{"formula": "monoclinic LiAc2NbO6", "sg": "#14", "xc": "r2SCAN", "electron mass (along b) [m_e]": 1.5, "electron mass (at 20° from the normal to the bc plane) [m_e]": 2.4, "electron mass (along [10−1]) [m_e]": 2.9}
{"formula": "tetragonal LuBiV2O8", "sg": "#119", "xc": "r2SCAN", "electron mass (in the ab plane) [m_e]": 1.9, "electron mass (along c) [m_e]": 1.4}
{"formula": "rhombohedral Sr3CaCoO6", "sg": "#167", "xc": "r2SCAN+U", "electron mass (in the ab plane) [m_e]": 5.2, "electron mass (along c) [m_e]": 5.7}
{"formula": "K2Na2SeS", "sg": "P4mm", "xc": "r2SCAN+rVV10", "electron mass (in the ab plane) [m_e]": 0.31, "electron mass (along c) [m_e]": 0.29}
{"formula": "rhombohedral CdAlAsSe", "sg": "#160", "xc": "r2SCAN+rVV10", "electron mass (in the ab plane) [m_e]": 0.13, "electron mass (along c) [m_e]": 0.12}
{"formula": "tetragonal BaAc2BeS5", "sg": "#140", "xc": "r2SCAN", "electron mass (in the ab plane) [m_e]": 0.47, "electron mass (along c) [m_e]": 2.3}
{"formula": "monoclinic C15H17FN2O5", "sg": "#4", "xc": "r2SCAN+rVV10", "electron mass (along a) [m_e]": 4.3, "electron mass (along b) [m_e]": 16}
{"formula": "rhombohedral Na6AmO6", "sg": "#148", "xc": "r2SCAN", "electron mass (in the ab plane) [m_e]": 11, "electron mass (along c) [m_e]": 20}
{"formula": "Ge4TeSe3", "sg": "Pmn21", "xc": "r2SCAN+rVV10", "electron mass (along a) [m_e]": 0.28, "electron mass (along c) [m_e]": 0.39, "electron mass (along b) [m_e]": 0.84}
{"formula": "BaNb(BO3)2", "sg": "R-3", "xc": "r2SCAN", "electron mass (in the ab plane) [m_e]": 1.9, "electron mass (along c) [m_e]": 5.3}
{"formula": "orthorhombic RbMgPO4", "sg": "#62", "xc": "r2SCAN", "electron mass (along c) [m_e]": 0.51, "electron mass (along a) [m_e]": 0.51, "electron mass (along b) [m_e]": 0.52}
{"formula": "hexagonal CsTlSc2S4", "sg": "#187", "xc": "r2SCAN", "electron mass (in the ab plane) [m_e]": 0.61, "electron mass (along c) [m_e]": 15}
{"formula": "triclinic PdTeI2", "sg": "#2", "xc": "r2SCAN+rVV10", "electron mass (at 9° from [11−1]) [m_e]": 0.28, "electron mass (at 18° from b) [m_e]": 0.41, "electron mass (at 31° from a) [m_e]": 0.88}
{"formula": "orthorhombic LiAlSe2", "sg": "#33", "xc": "r2SCAN", "electron mass (along c) [m_e]": 0.27, "electron mass (along b) [m_e]": 0.32, "electron mass (along a) [m_e]": 0.34}
{"formula": "triclinic RbGaSi3O8", "sg": "#2", "xc": "r2SCAN", "electron mass (at 17° from b) [m_e]": 0.51, "electron mass (across that direction) [m_e]": 0.49}
{"formula": "triclinic C12H9Br3N2Zn", "sg": "#2", "xc": "r2SCAN+rVV10", "electron mass (at 14° from the normal to the ac plane) [m_e]": 2.7, "electron mass (at 16° from the normal to the bc plane) [m_e]": 7.6, "electron mass (at 6° from c) [m_e]": 12}
{"formula": "rhombohedral Ra4CoRe2O12", "sg": "#166", "xc": "r2SCAN+U", "electron mass (in the ab plane) [m_e]": 1.8, "electron mass (along c) [m_e]": 8.2}
{"formula": "CeCrN2H", "sg": "P4/mmm", "xc": "r2SCAN", "electron mass (in the ab plane) [m_e]": 9.2, "electron mass (along c) [m_e]": 0.28}
{"formula": "Ac2TiN3H", "sg": "Immm", "xc": "r2SCAN", "electron mass (along b) [m_e]": 0.15, "electron mass (along a) [m_e]": 0.83, "electron mass (along c) [m_e]": 9.5}
{"formula": "monoclinic C7H5FO2", "sg": "#14", "xc": "r2SCAN+rVV10", "electron mass (along a) [m_e]": 1.5, "electron mass (along b) [m_e]": 5.2, "electron mass (normal to the ab plane) [m_e]": 50}
{"formula": "triclinic In2O(PO4)", "sg": "#2", "xc": "r2SCAN", "electron mass (at 11° from b) [m_e]": 0.36, "electron mass (at 13° from a) [m_e]": 0.71, "electron mass (at 17° from the normal to the ab plane) [m_e]": 3.6}
{"formula": "monoclinic K2CdSbH", "sg": "#11", "xc": "r2SCAN+rVV10", "electron mass (along b) [m_e]": 0.12, "electron mass (at 20° from [101]) [m_e]": 0.51, "electron mass (at 13° from [10−1]) [m_e]": 3.2}
{"formula": "monoclinic K3Rh(C2O4)2Cl2·4H2O", "sg": "#12", "xc": "r2SCAN", "electron mass (along c) [m_e]": 2.9}
{"formula": "Ac2CdOsO8", "sg": "P-1", "xc": "r2SCAN", "electron mass (at 4° from the normal to the bc plane) [m_e]": 0.68, "electron mass (at 8° from [011]) [m_e]": 2.3, "electron mass (at 10° from [01−1]) [m_e]": 6.7}
{"formula": "CsCdBr2F", "sg": "P4/mmm", "xc": "r2SCAN+rVV10", "electron mass (in the ab plane) [m_e]": 0.24, "electron mass (along c) [m_e]": 0.41}
{"formula": "monoclinic AsTe", "sg": "#5", "xc": "r2SCAN+rVV10", "electron mass (at 19° from the normal to the bc plane) [m_e]": 0.28, "electron mass (at 19° from c) [m_e]": 0.50, "electron mass (along b) [m_e]": 0.71}
{"formula": "monoclinic Na3Pr2NdSe6", "sg": "#12", "xc": "r2SCAN+rVV10", "electron mass (along b) [m_e]": 0.44, "electron mass (along a) [m_e]": 0.45, "electron mass (normal to the ab plane) [m_e]": 0.60}
{"formula": "CsLi2I2Cl", "sg": "Cmcm", "xc": "r2SCAN+rVV10", "electron mass (along a) [m_e]": 0.34, "electron mass (along b) [m_e]": 0.44, "electron mass (along c) [m_e]": 0.46}
{"formula": "monoclinic CsCl5", "sg": "#12", "xc": "r2SCAN+rVV10", "electron mass (at 16° from the normal to the bc plane) [m_e]": 0.22, "electron mass (at 16° from c) [m_e]": 11, "electron mass (along b) [m_e]": 14}
{"formula": "hexagonal TlLaSe2", "sg": "#194", "xc": "r2SCAN+rVV10", "electron mass (in the ab plane) [m_e]": 1.0, "electron mass (along c) [m_e]": 1.6}
{"formula": "monoclinic Ca2AlMoO6", "sg": "#14", "xc": "r2SCAN+U", "electron mass (along b) [m_e]": 0.99, "electron mass (along a) [m_e]": 1.9}
{"formula": "Cs3NaAu2As2", "sg": "Pm", "xc": "r2SCAN+rVV10", "electron mass (along b) [m_e]": 0.30, "electron mass (at 8° from [10−1]) [m_e]": 0.60, "electron mass (at 7° from [101]) [m_e]": 0.88}